Calculated properties

Re2Ca3O7 [I4/mmm]; vdW-DF-cx (remark: doubtful: it includes the strain energy of another functional's geometry); formation energy per atom: -2.40 eV per atom
WV3Ta2 [R-3m]; HSE06 (remark: without LO-TO splitting); highest-frequency Γ mode without LO–TO splitting: 390 cm-1
Ga2NiCu3Au2 [Amm2]; MS-PBEl; near-Fermi-level density of states (DOS, window half-width ≈ 0.2 eV): 0.354 states/eV per atom
Al5PtFe4 [P4/mmm]; PBEsol; near-Fermi-level density of states (DOS, window half-width ≈ 0.2 eV): 0.850 states/eV per atom; degree of spin polarisation around EF: -55.56 %; largest atomic spin magnetic moment: 0.777 Bohr magnetons; E_MAE (easy axis > 0): 0.013 meV/atom; uniaxial magnetocrystalline anisotropy constant Ku (positive for easy axis): 0.167 MJ/m³; M_orb for the most magnetic atomic species: 0.033 Bohr magnetons
Hf2Ta2S5Se3 [P3m1], at 1.5 GPa; r2SCAN+D3(BJ); a: 3.521 Å; lattice constant c: 23.44 Å; D_calc: 7.366 g cm⁻³; average nearest-neighbour interatomic distance: 2.523 Å; d_min(S–first shell): 2.482 Å; longest S–X distance (X = first-shell neighbor): 2.497 Å
TlBa2O3F [P4/nmm]; HSE06; formation energy per atom: -2.26 eV per atom
AuI [Cmcm]; rev-vdW-DF2 (remark: doubtful: it relaxed to a cell whose proportions differ from the given one's by over 8%); formation energy per atom: -0.18 eV per atom [experiment: AuI (P42/ncm): formation enthalpy = 0 eV/atom (298 K)]
ordered CaCd0.5Zn0.5Se2 [I-42m]; HSE06; calculated minimum vertical band gap: 2.664 eV